Computed values

BaPt4O8 (R-3m)
functional: DFT (PBEsol)
remark: doubtful: a missing or small moment may come from starting with too little spin, or none
density of states within about 0.4 eV of the Fermi level: 0.709 states/eV per atom

Hf2TaNbSi2 (Immm)
functional: DFT (r2SCAN)
density of states within about 0.4 eV of the Fermi level: 0.450 states/eV per atom
highest zone-centre vibration of the computed cell: 371.6 cm⁻¹

TaV3Ga4 (Cm)
functional: r²SCAN+rVV10+SOC
density of states within about 0.4 eV of the Fermi level: 0.510 states/eV per atom

La6Te4SO (C2/m), at 8 GPa
functional: OFR2
remark: doubtful: the cell isn't fully relaxed
density of states within about 0.4 eV of the Fermi level: 0.516 states/eV per atom

NbSi5C6 (P3m1)
functional: hybrid DFT (HSE06)
density of states within about 0.4 eV of the Fermi level: 0.155 states/eV per atom

MgZr2 (C2/m)
functional: hybrid DFT (HSE06)
density of states within about 0.4 eV of the Fermi level: 0.486 states/eV per atom

ordered ThSi0.75Ge0.25Se (C2/m)
functional: DFT (PBEsol)
density of states within about 0.4 eV of the Fermi level: 0.232 states/eV per atom
shear modulus (Hill average): 57.37 GPa
Young's modulus (Hill average): 144.7 GPa
highest zone-centre vibration of the computed cell: 300.8 cm⁻¹
Poisson's ratio (Hill average): 0.261
longitudinal speed of sound in a polycrystal: 4.579 km/s

HfZr2Co6Sn3 (Immm)
functional: r²SCAN+rVV10
density of states within about 0.4 eV of the Fermi level: 0.253 states/eV per atom
spin polarisation near the Fermi level: 54.84 %
largest spin moment on one atom: 1.226 μB

WMoC2 (P-6)
functional: DFT (r2SCAN)
density of states within about 0.4 eV of the Fermi level: 0.206 states/eV per atom

CaSc2In3 (P2/m)
functional: HISS
density of states within about 0.4 eV of the Fermi level: 0.550 states/eV per atom

Pt2Ni2CuRu3 (Fmmm)
functional: DFT (r2SCAN)
density of states within about 0.4 eV of the Fermi level: 1.354 states/eV per atom
highest zone-centre vibration of the computed cell: 263.3 cm⁻¹
energy of mixing from PtNiCu2 and PtNiRu2 in the P4/mmm structure: 46.61 meV/atom

Au3AgZn2 (P4/mmm)
functional: hybrid DFT (HSE06)
density of states within about 0.4 eV of the Fermi level: 0.219 states/eV per atom

GaP2 (Pa-3), on the lattice of SiP2
functional: DFT (LDA)
remark: doubtful
density of states within about 0.4 eV of the Fermi level: 0.419 states/eV per atom

Co4Ni4AsP3 (I4mm), at 2.5 GPa
functional: r²SCAN+SOC
density of states within about 0.4 eV of the Fermi level: 0.348 states/eV per atom

Ir3Ge (I4/mcm)
functional: DFT (PBEsol)
density of states within about 0.4 eV of the Fermi level: 0.623 states/eV per atom
shear modulus (Hill average): 124.5 GPa
Young's modulus (Hill average): 329.7 GPa
elastic constant C11: 489.9 GPa
elastic constant C12: 210.1 GPa
elastic constant C13: 227.4 GPa

Au4SnSiBi4 (Pm)
functional: HISS
density of states within about 0.4 eV of the Fermi level: 0.285 states/eV per atom

Ni5PtCo2 (I4/mmm)
functional: DFT (r2SCAN)
density of states within about 0.4 eV of the Fermi level: 0.946 states/eV per atom
spin polarisation near the Fermi level: -70.42 %
highest zone-centre vibration of the computed cell: 296.8 cm⁻¹
largest spin moment on one atom: 2.008 μB
energy of mixing from Ni3Co and Pt3Co in the Pm-3m structure: -10.09 meV/atom

Li3CrMo2O6 (C2/m)
functional: DFT (LDA)
remark: not the ground state
density of states within about 0.4 eV of the Fermi level: 0.249 states/eV per atom
spin polarisation near the Fermi level: -23.39 %
largest spin moment on one atom: 1.815 μB

La3SnO2 (Fmmm)
functional: hybrid DFT (HSE06)
density of states within about 0.4 eV of the Fermi level: 0.311 states/eV per atom

nickel diselenide (P-3m1)
functional: optB88-vdW
density of states within about 0.4 eV of the Fermi level: 0.526 states/eV per atom

Al3Bi2SbO6 (C2/m)
functional: DFT (r2SCAN)
density of states within about 0.4 eV of the Fermi level: 0.133 states/eV per atom
highest zone-centre vibration of the computed cell: 617.9 cm⁻¹
energy of mixing from AlBiO2 and AlSbO2 in the C2/m structure: -0.670 meV/atom

LaCeNi2O6 (R32)
functional: MS0
remark: doubtful: the average over energy may be far from the value at the Fermi level itself, and can even change the other way
density of states within about 0.4 eV of the Fermi level: 1.380 states/eV per atom

LaAgMg3In2 (P-4m2)
functional: HSEsol
density of states within about 0.4 eV of the Fermi level: 0.369 states/eV per atom
shear modulus (Hill average): 35.61 GPa
Young's modulus (Hill average): 87.25 GPa
highest zone-centre vibration of the computed cell: 238.4 cm⁻¹
energy of mixing from LaAgIn5 and LaAgMg5 in the P4/mmm structure: -104.4 meV/atom
Poisson's ratio (Hill average): 0.225

Rh5Zn (P4/mmm)
functional: DFT (LDA)
density of states within about 0.4 eV of the Fermi level: 1.250 states/eV per atom

Sn5Pb4Si3 (P3m1)
functional: SCAN+rVV10
density of states within about 0.4 eV of the Fermi level: 0.197 states/eV per atom

Nb2Ni3RhAl6 (I4mm)
functional: DFT (r2SCAN)
density of states within about 0.4 eV of the Fermi level: 0.455 states/eV per atom

Sn3TeSe8 (R-3m)
functional: DFT (LDA)
density of states within about 0.4 eV of the Fermi level: 0.203 states/eV per atom

LuHfPd2 (Pm)
functional: SOGGA
density of states within about 0.4 eV of the Fermi level: 0.596 states/eV per atom
energy of mixing from LuPd and HfPd in the Cmcm structure: 21.84 meV/atom

LaScPt2Zn (F222)
functional: PBEsol+SOC
density of states within about 0.4 eV of the Fermi level: 0.668 states/eV per atom

NbVB4 (Pmma), 2 + 2 superlattice
functional: MS2
density of states within about 0.4 eV of the Fermi level: 0.436 states/eV per atom

Ba10SrLa (I4/mmm)
functional: PBEsol+SOC
density of states within about 0.4 eV of the Fermi level: 1.468 states/eV per atom

AlB5P5As (Pm)
functional: DFT (LDA)
density of states within about 0.4 eV of the Fermi level: 0.066 states/eV per atom